formula	space group	functional	bulk modulus B [GPa]
Hg2Ir2O7	Fd-3m	r2SCAN	192